compound, system, functional, result
rhombohedral barium titanate, substitutional Ru on the Ti site, DFT-HSE06, nearest-neighbor Ru-O distance (charge state +1) 1.89 Å; off-center displacement of Ru (charge state +1) 0.16 Å; nearest-neighbor Ru-O distance (charge state 0) 1.88 Å; off-center displacement of Ru (charge state 0) 0.16 Å; nearest-neighbor Ru-O distance (charge state -1) 2.03 Å; off-center displacement of Ru (charge state -1) 0.27 Å
orthorhombic lead zirconate, substitutional Ru on the Zr site, DFT-HSE06, nearest-neighbor Ru-O distance (charge state -4) 1.93 Å; off-center displacement of Ru (charge state -4) 1.08 Å